{"formula": "Mg2CdZn2O5", "sg": "Imm2", "xc": "DFT-PBEsol", "lowest optical-branch frequency at the BZ center (negative for an imaginary mode) [cm-1]": 60.67}
{"formula": "Hg6S5Se", "sg": "P3m1", "xc": "PET-MAD-S 1.6 (machine-learned potential)", "lowest optical-branch frequency at the BZ center (negative for an imaginary mode) [cm-1]": 15.96}
{"formula": "AlNbC2", "sg": "P6_3mc", "xc": "DFT-PBEsol", "lowest optical-branch frequency at the BZ center (negative for an imaginary mode) [cm-1]": 102.0}
{"formula": "Co4GeSi3", "sg": "Pm", "xc": "PET-OMat-S (machine-learned potential)", "lowest optical-branch frequency at the BZ center (negative for an imaginary mode) [cm-1]": 146.4}
{"formula": "NiAs-type BaO", "case": "biaxially strained by +0.5% in the (0001) plane", "xc": "DFT-PBE", "lowest optical-branch frequency at the BZ center (negative for an imaginary mode) [cm-1]": 73.15, "average electronic part of the relative permittivity": 4.483, "isotropically averaged refractive index n(λ → ∞)": 2.117, "refractive index difference n_e − n_o": 0.053, "lab value": "unstrained BaO (Fm-3m): electronic permittivity = 3.9 (from n squared), refractive index = 1.98 (at 589.3 nm, 293 K)"}
{"formula": "In3GaSe4", "sg": "I-42m", "case": "keeping the In3GaTe4 lattice", "xc": "DFT-PBEsol", "lowest optical-branch frequency at the BZ center (negative for an imaginary mode) [cm-1]": -40.18}
{"formula": "InSbSTe2", "sg": "R3m", "xc": "SevenNet-0+D3(BJ) (machine-learned potential)", "lowest optical-branch frequency at the BZ center (negative for an imaginary mode) [cm-1]": 33.87}
{"formula": "Pd4GeSi3", "sg": "Pm", "xc": "SevenNet-l3i5 (machine-learned potential)", "lowest optical-branch frequency at the BZ center (negative for an imaginary mode) [cm-1]": 59.97}